Simulation summary

Within PBEsol on HSE06 geometries, As on Si's site next to N on O's site in α-quartz SiO2 (P3221) (charge +1, spin 1/2, about C1 symmetry, nucleus: O with 2 Si at 1.60 to 1.62 Å, 2.67 Å from the atom with the most spin) is found to have an isotropic ¹⁷O hyperfine coupling a of -0.38 MHz, an axial ¹⁷O hyperfine coupling b (A∥ = a + 2b) of -11.7 MHz, a quadrupole coupling eQVzz/h of ¹⁷O of -4.81 MHz and a net spin on the atom (in its Voronoi cell) of 0.069 electrons.
Within PBEsol on HSE06 geometries, Al on Hf's site in monoclinic HfO2 (P21/c) (charge 0, spin 1/2, about C1 symmetry, nucleus: O with 3 Hf at 2.04 to 2.17 Å, 2.74 Å from the atom with the most spin) (remark: a lower, rearranged state exists) is found to have an isotropic ¹⁷O hyperfine coupling a of -6.56 MHz, an axial ¹⁷O hyperfine coupling b (A∥ = a + 2b) of -10.7 MHz, a quadrupole coupling eQVzz/h of ¹⁷O of 1.03 MHz and a net spin on the atom (in its Voronoi cell) of 0.068 electrons.